reaction N2* → 2 N* on N-terminated ε-TaN(10-11) / harmonic transition-state theory on optB88-vdW//rev-vdW-DF2 (remark: the same calculation in rev-vdW-DF2 missed its lab check on barriers) / log10 of the forward rate constant in s⁻¹ (200 °C) 3.2 / log10 of the forward rate constant in s⁻¹ (300 °C) 4.9 / log10 of the forward rate constant in s⁻¹ (400 °C) 6.1 / log10 of the backward rate constant in s⁻¹ (300 °C, per site at unit coverages) -8.7 / log10 of the reaction probability per collision from the gas (300 °C) 0.0
reaction CH3CH* → CH2CH* + H* on Si-terminated ZrSi2(021) (axes c < a < b) / harmonic transition-state theory on r2SCAN+rVV10//rev-vdW-DF2 (remark: the same calculation in rev-vdW-DF2 missed its lab check on barriers) / log10 of the forward rate constant in s⁻¹ (200 °C) 8.2 / log10 of the forward rate constant in s⁻¹ (300 °C) 9.0 / log10 of the forward rate constant in s⁻¹ (400 °C) 9.5 / log10 of the backward rate constant in s⁻¹ (300 °C, per site at unit coverages) 4.7
the reaction Ti(NH)F* → Ti(HF)N* on N/Ti-terminated TiN(100) / harmonic transition-state theory on r2SCAN+rVV10//rev-vdW-DF2 (remark: the same calculation in rev-vdW-DF2 missed its lab check on barriers; probably too high; no saddle, and the path may rise further; a reactant or product has no intact minimum) / log10 of the forward rate constant in s⁻¹ (200 °C) -17.6 / log10 of the forward rate constant in s⁻¹ (300 °C) -12.0 / log10 of the forward rate constant in s⁻¹ (400 °C) -8.1
loss of one I atom from adsorbed SiFI to the surface, forming SiF* and I*, on Si-terminated WSi₂(112) in the tetragonal phase / harmonic transition-state theory on RPBE//rev-vdW-DF2 (remark: the saddle is mainly another motion than the bond's breaking) / log10 of the forward rate constant in s⁻¹ (200 °C) 11.4 / log10 of the forward rate constant in s⁻¹ (300 °C) 11.6 / log10 of the forward rate constant in s⁻¹ (400 °C) 11.7
reaction (MeCp)* → cyclo[C(CH2)CHCHCHCH]* + H* on Ru(0001) / harmonic transition-state theory on r2SCAN+rVV10//rev-vdW-DF2 (remark: the same calculation in rev-vdW-DF2 missed its lab check on barriers) / log10 of the forward rate constant in s⁻¹ (200 °C) 12.0 / log10 of the forward rate constant in s⁻¹ (300 °C) 12.1 / log10 of the forward rate constant in s⁻¹ (400 °C) 12.3 / log10 of the backward rate constant in s⁻¹ (300 °C, per site at unit coverages) 6.1
conversion of surface-bound cyclo[C(CH₂)CHCHCHCH] to cyclo[C(CH)CHCHCHCH] by O adatoms, with OH* as co-product, on Rh(111) / harmonic transition-state theory on optB88-vdW//rev-vdW-DF2 (remark: the same calculation in rev-vdW-DF2 missed its lab check on barriers) / log10 of the forward rate constant in s⁻¹ (200 °C, per site at unit coverages) -3.5 / log10 of the forward rate constant in s⁻¹ (300 °C, per site at unit coverages) -0.6 / log10 of the forward rate constant in s⁻¹ (400 °C, per site at unit coverages) 1.5 / log10 of the backward rate constant in s⁻¹ (300 °C, per site at unit coverages) 6.2
the reaction CH3N* → CH2N* + H* on Al-terminated RuAl(100) / harmonic transition-state theory on rev-vdW-DF2 (remark: this method missed its lab check on barriers) / log10 of the forward rate constant in s⁻¹ (200 °C) 8.1 / log10 of the forward rate constant in s⁻¹ (300 °C) 8.9 / log10 of the forward rate constant in s⁻¹ (400 °C) 9.5 / log10 of the backward rate constant in s⁻¹ (300 °C, per site at unit coverages) 10.3
the reaction MoOI* → MoO* + I* on Si-terminated hexagonal MoSi2(10-11) / harmonic transition-state theory on r2SCAN+rVV10//rev-vdW-DF2 (remark: the same calculation in rev-vdW-DF2 missed its lab check on barriers) / log10 of the forward rate constant in s⁻¹ (200 °C) 3.5 / log10 of the forward rate constant in s⁻¹ (300 °C) 5.1 / log10 of the forward rate constant in s⁻¹ (400 °C) 6.2
the reaction cyclo[C(CHCH)CHCHCHCH]* + O* → cyclo[C(CHCH)CCHCHCH]* + OH* on Ir(211) / harmonic transition-state theory on optB88-vdW//rev-vdW-DF2 (remark: the same calculation in rev-vdW-DF2 missed its lab check on barriers) / log10 of the forward rate constant in s⁻¹ (200 °C, per site at unit coverages) -5.7 / log10 of the forward rate constant in s⁻¹ (300 °C, per site at unit coverages) -2.3 / log10 of the forward rate constant in s⁻¹ (400 °C, per site at unit coverages) 0.0 / log10 of the backward rate constant in s⁻¹ (300 °C, per site at unit coverages) -1.5
CHCC* fragmentation step giving CH* + C2* on an Co(0001) slab / harmonic transition-state theory on r2SCAN+rVV10//rev-vdW-DF2 (remark: the same calculation in rev-vdW-DF2 missed its lab check on barriers) / log10 of the forward rate constant in s⁻¹ (200 °C) 0.8 / log10 of the forward rate constant in s⁻¹ (300 °C) 2.8 / log10 of the forward rate constant in s⁻¹ (400 °C) 4.3 / log10 of the backward rate constant in s⁻¹ (300 °C, per site at unit coverages) 5.5
reaction CCCHCHO* + O* → CCCHCO* + OH* on the Cu(111) surface / harmonic transition-state theory on RPBE//rev-vdW-DF2 / log10 of the forward rate constant in s⁻¹ (200 °C, per site at unit coverages) -2.3 / log10 of the forward rate constant in s⁻¹ (300 °C, per site at unit coverages) 0.3 / log10 of the forward rate constant in s⁻¹ (400 °C, per site at unit coverages) 2.2 / log10 of the backward rate constant in s⁻¹ (300 °C, per site at unit coverages) 3.1
the reaction Ni(dmap)* → Ni(CH3N(CH3)CH2C(CH3)O)* + H* on Ni/Si-terminated NiSi(111), dmap: 1-dimethylamino-2-propoxide / harmonic transition-state theory on rev-vdW-DF2 (remark: this method missed its lab check on barriers; the barrier may be too low, as DFT didn't follow the whole path) / log10 of the forward rate constant in s⁻¹ (200 °C) -4.5 / log10 of the forward rate constant in s⁻¹ (300 °C) -1.3 / log10 of the forward rate constant in s⁻¹ (400 °C) 0.9 / log10 of the backward rate constant in s⁻¹ (300 °C, per site at unit coverages) 1.1
WF₂* → WF* + F* on W(110) / harmonic transition-state theory on r2SCAN+rVV10//rev-vdW-DF2 (remark: the same calculation in rev-vdW-DF2 missed its lab check on barriers) / log10 of the forward rate constant in s⁻¹ (200 °C) 5.0 / log10 of the forward rate constant in s⁻¹ (300 °C) 6.5 / log10 of the forward rate constant in s⁻¹ (400 °C) 7.5 / log10 of the backward rate constant in s⁻¹ (300 °C, per site at unit coverages) 7.6
cyclo[CH₂CH₂CH₂CH₂CH₂CH₂CH₂CH]* → cyclo[CH₂CH₂CH₂CH₂CH₂CH₂CHCH]* + H* on Si-terminated PtSi(011) (b < a < c) / harmonic transition-state theory on rev-vdW-DF2 (remark: this method missed its lab check on barriers) / log10 of the forward rate constant in s⁻¹ (200 °C) 1.9 / log10 of the forward rate constant in s⁻¹ (300 °C) 3.9 / log10 of the forward rate constant in s⁻¹ (400 °C) 5.2 / log10 of the backward rate constant in s⁻¹ (300 °C, per site at unit coverages) 1.6
reaction Al(CH₃)₃* + TaCl₅* → Al(CH₃)₃Cl* + TaCl₄* on the Al-terminated Al₃Ta(110) surface / harmonic transition-state theory on RPBE//rev-vdW-DF2 (remark: further bonds break past the saddle) / log10 of the forward rate constant in s⁻¹ (200 °C, per site at unit coverages) 3.2 / log10 of the forward rate constant in s⁻¹ (300 °C, per site at unit coverages) 4.7 / log10 of the forward rate constant in s⁻¹ (400 °C, per site at unit coverages) 5.7
CHNH₂_ad → CHNH_ad + H_ad on δ-Ni₂Si (100) (Ni-terminated, axes b < a < c) / harmonic transition-state theory on r2SCAN+rVV10//rev-vdW-DF2 (remark: the same calculation in rev-vdW-DF2 missed its lab check on barriers) / log10 of the forward rate constant in s⁻¹ (200 °C) 5.5 / log10 of the forward rate constant in s⁻¹ (300 °C) 6.9 / log10 of the forward rate constant in s⁻¹ (400 °C) 7.9 / log10 of the backward rate constant in s⁻¹ (300 °C, per site at unit coverages) 4.2
surface reaction Al(CH₃)₃Br* + ScBr₂* ⟶ Al(CH₃)₂Br* + Sc(CH₃)Br₂* on the Al/Sc-terminated Al₃Sc(111) slab / harmonic transition-state theory on r2SCAN+rVV10//rev-vdW-DF2 (remark: the same calculation in rev-vdW-DF2 missed its lab check on barriers; an adsorbate has partly split; the saddle is only one stage's, and another may be higher; DFT didn't follow the whole path) / log10 of the forward rate constant in s⁻¹ (200 °C, per site at unit coverages) 10.2 / log10 of the forward rate constant in s⁻¹ (300 °C, per site at unit coverages) 10.6 / log10 of the forward rate constant in s⁻¹ (400 °C, per site at unit coverages) 10.8
surface reaction SiHI₂(ads) → SiHI(ads) + I(ads) on C49-TiSi₂(021) with Si termination (lattice parameters a < c < b) / harmonic transition-state theory on rev-vdW-DF2 (remark: this method missed its lab check on barriers; the surface itself rearranges; the saddle has no imaginary mode on a rigid slab) / log10 of the forward rate constant in s⁻¹ (200 °C) 11.4 / log10 of the forward rate constant in s⁻¹ (300 °C) 11.6 / log10 of the forward rate constant in s⁻¹ (400 °C) 11.7
reaction SiN(C(CH3)(NCH3))(CH3)* → Me-amd* + Si* on Si-terminated CoSi2(111), Me-amd: N,N'-dimethylacetamidinate / harmonic transition-state theory on RPBE//rev-vdW-DF2 / log10 of the forward rate constant in s⁻¹ (200 °C) -4.9 / log10 of the forward rate constant in s⁻¹ (300 °C) -1.5 / log10 of the forward rate constant in s⁻¹ (400 °C) 0.8 / log10 of the backward rate constant in s⁻¹ (300 °C, per site at unit coverages) 4.8
reaction SiC* → C* + Si* on Si-terminated MnP-type RhSi(011) (axes b < a < c) / harmonic transition-state theory on rev-vdW-DF2 (remark: this method missed its lab check on barriers; the surface itself rearranges) / log10 of the forward rate constant in s⁻¹ (200 °C) 9.5 / log10 of the forward rate constant in s⁻¹ (300 °C) 10.1 / log10 of the forward rate constant in s⁻¹ (400 °C) 10.5
ligand dissociation (Al(CH₃CH(CH₂)CH₃)3Cl* → Al(CH₃CH(CH₂)CH₃)2Cl* + CH₃CH(CH₂)CH₃*) on the Al termination of Al₃Ti(110) / harmonic transition-state theory on optB88-vdW//rev-vdW-DF2 (remark: the same calculation in rev-vdW-DF2 missed its lab check on barriers; no saddle, as the path falls straight to the products) / log10 of the forward rate constant in s⁻¹ (200 °C) 9.5 / log10 of the forward rate constant in s⁻¹ (300 °C) 10.1 / log10 of the forward rate constant in s⁻¹ (400 °C) 10.5 / log10 of the backward rate constant in s⁻¹ (300 °C, per site at unit coverages) 8.2
MoO(NH)Cl₂* → MoOCl₂* + NH* on the Mo/N-terminated β-Mo₂N(001) surface / harmonic transition-state theory on r2SCAN+rVV10//rev-vdW-DF2 (remark: the same calculation in rev-vdW-DF2 missed its lab check on barriers) / log10 of the forward rate constant in s⁻¹ (200 °C) -2.7 / log10 of the forward rate constant in s⁻¹ (300 °C) 0.0 / log10 of the forward rate constant in s⁻¹ (400 °C) 1.9 / log10 of the backward rate constant in s⁻¹ (300 °C, per site at unit coverages) 4.2
decomposition of adsorbed CNH₂ to adsorbed NH₂ and adsorbed atomic carbon on Co/Si-terminated CoSi(100) / harmonic transition-state theory on optB88-vdW//rev-vdW-DF2 (remark: the same calculation in rev-vdW-DF2 missed its lab check on barriers) / log10 of the forward rate constant in s⁻¹ (200 °C) -0.7 / log10 of the forward rate constant in s⁻¹ (300 °C) 1.6 / log10 of the forward rate constant in s⁻¹ (400 °C) 3.3
the reaction SiN(CH3)2* + H* → HN(CH3)2* + Si* on Si-terminated NbSi2(10-12) / harmonic transition-state theory on RPBE//rev-vdW-DF2 (remark: the saddle is only one stage's, and another may be higher; DFT didn't follow the whole path) / log10 of the forward rate constant in s⁻¹ (200 °C, per site at unit coverages) -2.6 / log10 of the forward rate constant in s⁻¹ (300 °C, per site at unit coverages) 0.0 / log10 of the forward rate constant in s⁻¹ (400 °C, per site at unit coverages) 1.8 / log10 of the backward rate constant in s⁻¹ (300 °C, per site at unit coverages) 6.3